DFT results

MACE-MPA-0+D3(BJ) (machine-learned potential) predicts that Cs4AuI2Cl (space group P2/m) has an atomic volume of 48.9 Å³ per atom.
r2SCAN+D3(BJ) gives Hf3Se5Te (space group P3m1) a calculated density of 7.478 g cm⁻³, a nearest-neighbor distance averaged over all atoms of 2.690 angstrom, a lattice constant a of 3.783 angstrom, a length of lattice vector c of 18.96 angstrom and a mean distance between the hafnium site and the 6 closest atoms of 2.703 angstrom.
SevenNet-l3i5 (machine-learned potential) gives CaMgAl2 (space group Fm-3m) a ΔEf of -0.08 eV/atom.
DFT (PBEsol) predicts that Mg2Zr3TiO10 (space group Cm) has a G_Hill of 60.89 GPa, an E_Hill of 161.2 GPa, an ω_max(Γ) of the simulation cell of 729.6 cm-1, an enthalpy of mixing ΔH_mix from the Cmcm end members MgTi2O5 and MgZr2O5 of 12.86 meV/atom, a Poisson's ratio from the Hill-averaged bulk and shear moduli of 0.324 and a polycrystalline longitudinal sound velocity of 7.394 km/s.
SCAN+rVV10 predicts that CdInAsTe (space group R3m) has an atomic volume of 31.1 Å³ per atom.
DD-r2SCANH predicts that MgGa2SiAs4 (space group I-42m) has a computed minimum direct band gap of 1.631 eV.
DFT-LDA gives ordered Si0.75Ge0.25 (space group C2/m) an atomic volume of 20.0 Å³ per atom.
HSE06 hybrid DFT predicts that ordered Cs0.75Rb0.25I (space group Cmmm) has a computed minimum direct band gap of 4.848 eV.
rVV10 predicts that Sn2As2Te5 (space group P-3m1) (-2% biaxial strain in the (0001) plane) has an E_strained − E_unstrained of 5.645 meV/atom and a direction-averaged in-plane stress σip (positive for tension) of -1.468 GPa.
rVV10 predicts that GeTe (space group Cmc21) (on the lattice of SiTe) (remark: without LO-TO splitting) has a maximum zone-center phonon frequency (no LO-TO splitting) of 267 cm-1. In the lab, unstrained GeTe (rhombohedral, R3m) shows a highest zone-centre phonon of 122 cm⁻¹ (A1 mode, Raman).
SG4 predicts that Hf2N2S (space group I4/mmm) (remark: doubtful) has a CBM effective mass of 0.31 m_e.
vdW-DF-cx predicts that Hf2InAlC (space group P4/mmm) has an electronic density of states near the Fermi level (within about 0.2 eV) of 0.584 states/eV per atom.
DFT (PBEsol) gives TaNbCN (space group Pmma) a ΔEf of -0.94 eV/atom.
r2SCAN meta-GGA gives CdZnSn2Sb4 (space group I-4) (at 4.5 GPa) an atomic volume of 30.6 Å³ per atom.
HSE06 hybrid DFT predicts that MgHfO3 (space group R3c) (remark: doubtful: it includes the strain energy of another functional's geometry) has a ΔEf of -3.27 eV/atom.
HSE06+D3(BJ) predicts that HfZrSe3Te (space group P3m1) has an atomic volume of 24.8 Å³ per atom.
HSE06 hybrid DFT predicts that ZnCdC2N4 (space group R-3m) (2 + 2 superlattice) has a computed bandgap energy of 3.52 eV.
DFT-LDA gives Sc4C2SbP (space group P-6m2) a ΔEf of -0.89 eV/atom.
MS1 gives Pt2Zn2Si (space group P-3m1) a computed bandgap energy of 0.00 eV.
HSE06 hybrid DFT predicts that Sn3Ge5 (space group P-43m) (remark: without LO-TO splitting) has a maximum zone-center phonon frequency (no LO-TO splitting) of 256 cm-1.
PET-MAD-S 1.6 (machine-learned potential) predicts that ZnTiF6 (space group C2/m) has a ΔEf of -3.30 eV/atom.
LC-ωPBE predicts that Sr4Al6O12Te sodalite has an atomic volume of 18.0 Å³ per atom.
HISS+SOC gives Ti3RhPt2 (space group P4/mmm) an electronic density of states near the Fermi level (within about 0.2 eV) of 0.622 states/eV per atom.
PET-OMAD-S+D3(BJ) (machine-learned potential) predicts that TaS2H (space group R3m) has a compression modulus of 69 GPa.
MVS predicts that BaAuO2 (space group P63/mmc) has a computed bandgap energy of 0.00 eV.
r2SCAN meta-GGA gives EuVNiAs2 (space group I-4m2) a computed bandgap energy of 0.00 eV.
DFT (PBEsol) predicts that ScPtRhIn (space group F-43m) (remark: without LO-TO splitting) has a maximum zone-center phonon frequency (no LO-TO splitting) of 229 cm-1.
r2SCAN meta-GGA gives Sr2BiTaO6 (space group R-3) an atomic volume of 14.8 Å³ per atom.
EAM (force field) predicts that TaNi2Cu (space group P4/mmm) (remark: without LO-TO splitting) has a maximum zone-center phonon frequency (no LO-TO splitting) of 240 cm-1.
HSE06 hybrid DFT predicts that GeSnS2Se2 (space group Pm) has a computed minimum direct band gap of 1.137 eV.
HSE06 hybrid DFT gives Cu3Sn (space group I4/mmm) a computed bandgap energy of 0.00 eV. Experiment gives Cu3Sn (phase not stated) a band gap of 0 eV (a metal, no gap).
mBEEF predicts that Au3CuCl4 (space group I-42m) has a ΔEf of -0.04 eV/atom.